DFT results

At the LAK on r2SCAN geometries level, the P-4m2 phase of InAlP2 with tin substituted for 6.25% of its aluminum atoms (6.8×10²⁰ dopants per cm³) (non-SOC calculation, ordered alloy host at its undoped r2SCAN lattice constants, periodic neutral impurity array) (remark: not checked against measurements; one dopant per cell can't show mixed charge states) shows a number of free charge carriers in the host bands per impurity atom of 0.00. According to r2SCAN, anatase TiO2 (I41/amd) with Si at 1.56% of the Ti positions and a dopant density of 4.6 × 10²⁰ /cm³ (periodic charge-neutral doping, pristine r2SCAN lattice constants, SOC not included) (remark: not checked against measurements) has a number of free charge carriers in the host bands per impurity atom of 0.00. At the TASK on r2SCAN geometries level, 3C-SiC (F-43m) with Mg on 3.12% of the C sites (1.5×10²¹ cm⁻³) (periodic array of neutral dopants, at the undoped r2SCAN lattice, site symmetry 3m, no spin-orbit coupling) (remark: not checked against measurements; another form is close in energy, and other methods may prefer it; one dopant per cell can't show mixed charge states) shows a number of free charge carriers in the host bands per impurity atom of 0.00. At the LAK on r2SCAN geometries level, bulk GaN (P63mc) in which indium occupies 2.78% of the gallium positions (impurity density 1.2×10²¹ cm⁻³) (periodic charge-neutral doping, pristine r2SCAN lattice constants, SOC not included) (remark: not checked against measurements) shows a number of free charge carriers in the host bands per impurity atom of 0.00. According to LAK on r2SCAN geometries, InGaZnO4 (space group R3m) with 6.25% Y substitution on the In sublattice (7.7×10²⁰ cm⁻³) (Ga/Zn layer-ordered crystal, periodic neutral dopants, pristine r2SCAN cell, no SOC) (remark: not checked against measurements) has a number of free charge carriers in the host bands per impurity atom of 0.00. According to TASK on r2SCAN geometries, Ge-doped Zn2SnO4 (P4122), 6.25% Ge_Zn, 1.5×10²¹ cm⁻³ (r2SCAN cell dimensions of the dopant-free crystal, periodic neutral dopants on 4-coordinate sites with O ligands, local point group 2, spin-orbit effects excluded) (remark: not checked against measurements; another form is close in energy, and other methods may prefer it; one dopant per cell can't show mixed charge states) has a number of free charge carriers in the host bands per impurity atom of 0.00. According to LAK on r2SCAN geometries, heavily lead-doped 3C-SiC (F-43m, doping concentration 1.5×10²¹ cm⁻³, 3.12% Si-site substitution) (periodic charge-neutral doping, pristine r2SCAN lattice constants, SOC not included) (remark: not checked against measurements) has a number of free charge carriers in the host bands per impurity atom of 0.00. According to r2SCAN on r2SCAN+rVV10 geometries, fluorine-doped 2H-WSe2 (P63/mmc) at a doping concentration of 2.0×10²¹ cm⁻³ (6.25% of Se sites) (3D bulk layered phase, charge-neutral ordered dopants, undoped r2SCAN+rVV10 cell, dopant site with only a mirror plane (m), no spin-orbit) (remark: not checked against measurements; another form is close in energy, and other methods may prefer it; one dopant per cell can't show mixed charge states) has a number of free charge carriers in the host bands per impurity atom of 0.00. According to HSE06 on r2SCAN geometries, cerium-doped GeO2 in the rutile (P42/mnm) structure (Ce on 4.17% of Ge sites, 1.5×10²¹ Ce atoms per cm³) (supercell with periodic neutral dopants, lattice constants from r2SCAN for the undoped host, mmm site, no spin-orbit) (remark: not checked against measurements; another form is close in energy, and other methods may prefer it) has a number of free charge carriers in the host bands per impurity atom of 0.00 and a calculated energy gap between the highest occupied and lowest unoccupied bands of the doped cell on the k-point mesh of 3.981 eV. According to r2SCAN, InAlP2 (P-4m2) with 3.12% of the P sites occupied by Ge (6.8×10²⁰ cm⁻³) (non-SOC calculation, ordered alloy host at its undoped r2SCAN lattice constants, periodic neutral impurity array) (remark: not checked against measurements; one dopant per cell can't show mixed charge states) has a number of free charge carriers in the host bands per impurity atom of 0.00. At the LAK on r2SCAN geometries level, the P-4m2 phase of Si3Ge with carbon substituted for 0.521% of its silicon atoms (1.9×10²⁰ dopants per cm³) (ordered-alloy host, neutral dopant superlattice, 4 Si nearest neighbors, lattice fixed at the undoped r2SCAN value, -42m site, without SOC) (remark: not checked against measurements; another form is close in energy, and other methods may prefer it) shows a number of free charge carriers in the host bands per impurity atom of 0.00. At the TASK on r2SCAN geometries level, bulk ZnO (P63mc) in which manganese occupies 2.78% of the zinc positions (impurity density 1.2×10²¹ cm⁻³) (periodic charge-neutral doping, pristine r2SCAN lattice constants, SOC not included) (remark: not checked against measurements; one dopant per cell can't show mixed charge states) shows a number of free charge carriers in the host bands per impurity atom of 0.00.